| Formula | System | Theory | Remark | Electric quadrupole coupling constant C_Q of the ²H nucleus [MHz] | EFG asymmetry parameter η |
|---|---|---|---|---|---|
| InGaZnO4 in the amorphous state | H atom (neighbours Ga at 1.62 Å (which has 3 O), Ga at 1.88 Å (3 O); nearest O at 2.63 and 2.64 Å; H at 2.26 Å) at an O vacancy holding two H (charge 0; as two H on metals; the missing O was bonded to 2 Ga and 1 Zn; nearest metals Ga at 1.7 Å, Ga at 1.9 Å, Zn at 2.0 Å, Zn at 3.8 Å and In at 3.9 Å) | r²SCAN | such values missed their lab check, which had only other elements; a learned potential made the glass | 0.072 | 0.25 |